First-principles data

clean anatase TiO2(001), etch step *TiF + HF(g) → *TiF-F + H (on 1 OH) (HF splitting its H-F bond; once the site has reacted with 1 HF), 1.28 nm² slab cell by RPBE//r²SCAN+rVV10 (remark: not checked against measurements; other bonds change too) → net energy change ΔE from infinitely separated reactants to the lowest-energy product structure found for the same dissociation (whether or not bonded as in the equation) -0.15 eV
amorphous InGaZnO4 surface bearing 6.9 OH per square nanometre, etch step HCl(g) → Cl (held as an anion, near the surface but with no covalent bond to it) + H (on 1 O) (HCl splitting its H-Cl bond, starting over Ga and O), 1.16 nm² slab cell by ωB97M-V//r²SCAN+rVV10 (remark: not checked against measurements; one patch of a glass that a learned potential made; other bonds change too; the surface is metastable, as it has a lower form) → net energy change ΔE from infinitely separated reactants to the lowest-energy product structure found for the same dissociation (whether or not bonded as in the equation) -1.97 eV